DFT results

Crystal; Space group; System; Functional; Remark; Result
Be2BPN4; Pmn21; temperature: 300; HSE06; -; lattice thermal conductivity along c at 300 K by the Boltzmann equation in HSE06 281.77 W/(m K)
AgMg2ScS4; P2/m; -; r2SCAN; -; energy of formation -1.49 eV per atom
Ta8MoGa2Sn; Cccm; -; r2SCAN; -; energy of formation -0.11 eV per atom
CaLa(PO4)F2; Cc; -; r2SCAN; -; "density 4.49 g/cm³; energy above competing phases 57 meV/atom; cohesive energy 6.06 eV/atom"
In4GeAs3; I-42m; -; r²SCAN+rVV10; -; "density 5.56 g/cm³; energy above competing phases 92 meV/atom; cohesive energy 3.16 eV/atom; states at Fermi level 0.41 per eV per atom"
Tl2VO3; P21/m; temperature: 300; Boltzmann equation in the hybrid HSE06; without scattering by spins, k-mesh untested; "mean lattice thermal conductivity in HSE06 at 300 K 0.83 W/(m K); lattice thermal conductivity in its worst direction at 300 K by the Boltzmann equation in HSE06 0.59 W/(m K); ratio of the best direction's lattice thermal conductivity to the worst's at 300 K by the Boltzmann equation in HSE06 1.97"
RhIrAs; F-43m; spin-orbit: if heavy; Ziman's formula (on r²SCAN's electron-phonon coupling, with PBEsol's spin-orbit correction); -; rise of the phonon-limited resistivity with temperature at 300 K in r2SCAN, with any correction for spin-orbit coupling 0.360 % per K
AgSi2P3 (112); Imm2; -; r²SCAN+rVV10; -; surface energy 0.92 J/m²
Mg13HgSi7; R3; temperature: 300, bands: hse06, carriers: holes, doping: 19; AMSET without the carriers' screening of phonons (r²SCAN's bands fitted to HSE06's, with spin-orbit coupling); -; "mobility of holes at 300 K by AMSET 189 cm²/(V s); mobility of holes at 300 K by AMSET along the second-best axis 186 cm²/(V s); share of polar phonons in the pure crystal's scattering of holes at 300 K 91 %; rate at which polar phonons scatter holes in the pure crystal at 300 K 23.5 per ps; mobility with 10¹⁹ holes per cm³ at 300 K by AMSET 122 cm²/(V s); conductivity with 10¹⁹ holes per cm³ at 300 K by AMSET 195 S/cm"
SrCdO2; R-3m; -; r2SCAN; -; "density 4.80 g/cm³; energy above competing phases 174 meV/atom; cohesive energy 4.09 eV/atom"
NaCaCu2O4; I4/mmm; -; r2SCAN; -; volume 11.2 Å³ per atom
Fe5O6; P-1; -; r²SCAN+U; -; calculated least direct gap 1.42 eV
ScCoB2; Cmcm; spin-orbit: if heavy; anisotropic Eliashberg theory in r²SCAN; -; superconducting temperature by anisotropic Eliashberg theory in r2SCAN, with any correction for spin-orbit coupling 0.1 K
Hf3ZrNb2Al2 (10-1); Pm; -; r2SCAN; -; surface energy 2.07 J/m²
KBaYMoO6; F-43m; -; r2SCAN; -; energy of formation -2.87 eV per atom
LaTa3O6; P6322; temperature: 300; r2SCAN; -; "lattice thermal conductivity in its best direction at 300 K by the Boltzmann equation in r2SCAN 35.65 W/(m K); mean lattice thermal conductivity with one isotope of each element at 300 K by the Boltzmann equation in r2SCAN 26.44 W/(m K); share of the heat-carrying phonons' scattering that is by four-phonon collisions at 300 K by the Boltzmann equation in r2SCAN 2.8 %; free path beyond which half of the heat is carried at 300 K by the Boltzmann equation in r2SCAN 66.5 nm; lattice thermal conductivity along a at 300 K by the Boltzmann equation in r2SCAN 35.65 W/(m K); lattice thermal conductivity along b at 300 K by the Boltzmann equation in r2SCAN 35.65 W/(m K)"
LiPt2Al4; R-3m; wavelength: 800, thickness: 10; PBEsol, from the optical spectrum; -; plasma energy of the free electrons 7.44 eV
PtSeS (01-13); P3m1; -; r²SCAN+rVV10; may be polar; surface energy 0.67 J/m²
Cu3Ta7O19 (-213); P-1; -; r²SCAN+U; perhaps lowered by a distortion; surface energy 1.22 J/m²
Li3Ni7TiO11; Cm; -; r2SCAN; the magnetic order is undecided; "largest atomic moment 1.60 μB; magnetisation 0.06 T; size of the spin polarisation at Fermi level 97 %; lead of parallel spins over the best other order -83 meV per magnetic atom"
Ba3MgGeN4; Pnna; -; TASK; -; calculated excess of the least direct gap over the band gap in TASK 0.18 eV
VMo2; P-3m1; -; r2SCAN; -; "shear modulus 100 GPa; Young's modulus 265 GPa"
ZrSnO4; Cmmm; -; r2SCAN; -; electronic permittivity by r2SCAN 4.32
InTaO3; R3m; -; r2SCAN; -; energy of formation -2.44 eV per atom